## amorphous HfO₂ with 6.7 OH/nm², reaction O-[C6H12BO2]* + Hf(NMe2)4 → O-Hf(NMe2)3* + [C6H12BO2]NMe2 (Hf(NMe2)4 = tetrakis(dimethylamido)hafnium) at a full inhibitor layer of pinacolborane (bound by HBpin + H* → BC6H12O2* + H2; 3.3 per nm²), less one molecule per cell,, 1.19 nm² supercell, gas pressure 10 Pa
transition-state theory on ωB97M-V//r²SCAN+rVV10 results
remark: not checked against measurements; from a constrained structure, not a true saddle; one patch of a glass that a learned potential made; the true top may be higher; with estimated vibrations
log10 of the net rate per site in s⁻¹ at 150 °C, ignoring competing reactions: -10.4
log10 of the net rate per site in s⁻¹ at 250 °C, ignoring competing reactions: -9.9
log10 of the net rate per site in s⁻¹ at 350 °C, ignoring competing reactions: -9.5